Calculated properties

compound; system; functional; remark; ΔEB(Hf 4f7/2) relative to the substrate line [eV]
bare (1̄11) surface of monoclinic HfO₂; "surface Hf atom (bonded to 6 O; 1.4 Å below the surface's top heavy atom; one of 9 alike)"; HSE06 ΔSCF on r2SCAN+rVV10 geometries; "its lab check passed, but had no case like this; less sure for a transition metal in a compound"; 0.12